We ran r²SCAN, corrected for spin-orbit coupling on Ag2MoI4O14 (C2/c) and found that its enthalpy of formation is -0.61 eV atom⁻¹.
When orthorhombic YFeO3 is calculated with RPBE, the enthalpy of formation is -2.27 eV atom⁻¹.